DFT results

Calculations on Ba2Mg4Zn3Ga (P-4m2) with r2SCAN yield a site moments (Ba) of 0.04 μB.
With r2SCAN, we obtain for Fe4YbGe2 (P4_2/mnm, #136) a site moments (Yb) of 0.04 μB, a site moments (Fe) of 2.71 μB and a site moments (Ge) of -0.08 μB.
Calculations on Y6Pd2S (P21/c) with r2SCAN yield a site moments (Pd) of 0.03 μB.
With r2SCAN, we obtain for ordered Ba2.5Sr0.5Ga2 (C2/m, #12) a site moments (Sr) of 0.04 μB.
With r2SCAN, we obtain for MnAl (Pnma) a site moments (Mn) of 3.23 μB and a site moments (Al) of -0.12 μB. Measurements on MnAl (τ, P4/mmm) find an ordered moment of 1.94 μB (for Mn).
With r2SCAN, we obtain for Sr3IrN3 (P63/m) a site moments (Ir) of 0.17 μB and a site moments (N) of 0.10 μB.
Calculations on PuTlNaCl6 (P-31c, #163) with r2SCAN+rVV10 yield a site moments (Pu) of 3.87 μB.
Calculations on PtNi5Mn2 (Pbam, #55) with r2SCAN yield a site moments (Mn) of 3.62 μB and a site moments (Pt) of 0.26 μB.
With r2SCAN, we obtain for PdNi2Ca (R-3m, #166) a site moments (Ni) of 0.57 μB.
Calculations on PuBi2Cs3S6 (C2/m, #12) with r2SCAN+rVV10 yield a site moments (Pu) of 4.75 μB.
Calculations on FeGdPoO6 (P-31c, #163) with r2SCAN+U yield a site moments (Gd) of 6.89 μB, a site moments (Fe) of 4.02 μB and a site moments (O) of 0.10 μB.
Calculations on IrPd7Pt4 (P-3m1) with r2SCAN yield a site moments (Ir) of -0.10 μB.